{"compound": "Cu2Ta4O11", "space_group": "C2/c", "system": "temperature: 300", "method": "Boltzmann equation in PET-MAD, on a structure that the potential relaxed and DFT didn't", "mean lattice thermal conductivity at 300 K by the Boltzmann equation in a learned potential [W/(m K)]": 1.67, "lattice thermal conductivity in its best direction at 300 K by the Boltzmann equation in a learned potential [W/(m K)]": 2.17, "lattice thermal conductivity in its worst direction at 300 K by the Boltzmann equation in a learned potential [W/(m K)]": 1.37, "ratio of the best direction's lattice thermal conductivity to the worst's at 300 K by the Boltzmann equation in a learned potential": 1.59, "mean lattice thermal conductivity with one isotope of each element at 300 K by the Boltzmann equation in a learned potential [W/(m K)]": 1.68, "mean width of the phonons, as a share of their frequency, at 300 K by the Boltzmann equation in a learned potential [%]": 5.09}